Calculated properties

At the ωB97X-D3(BJ) level, an intermediate of the gas-phase ligand exchange Pt(acac)2 + SiH(CH3)3 → PtH(acac) + Si(CH3)3(OC(CH3)(CHC(CH3)(O))) (singlet, whose only reacting bonds are the old Pt-O and the new Pt-H; acac: acetylacetonate) shows a Pt-O internuclear distance for the bond broken in going from reactants to products of 1.99 angstrom, a Mayer bond order (MBO) of the Pt–O bond cleaved during the reaction of 0.81, a Si-H internuclear distance for the bond broken in going from reactants to products of 2.59 angstrom, a Mayer bond order (MBO) of the Si–H bond cleaved during the reaction of 0.08, a separation of the platinum and hydrogen atoms between which the reaction forms a bond of 1.54 angstrom and a Mayer bond order of the Pt–H bond formed in the reaction of 0.88.
At the ωB97X-D3(BJ) level, the transition state of the gas-phase protolysis Pt(acac)2 + (CH3)3CNH2 → Pt((CH3)3CNH)(acac) + Hacac (singlet path; Hacac: acetylacetone (enol), acac: acetylacetonate) shows a r(Pt–O) for the bond being broken of 2.03 angstrom, a Mayer bond order (MBO) of the Pt–O bond being broken of 0.47, a r(H–N) for the bond being broken of 2.21 angstrom, a Mayer bond order (MBO) of the H–N bond being broken of 0.04, an incipient Pt–N bond distance of 2.00 angstrom and a MBO of the forming Pt–N bond of 0.88.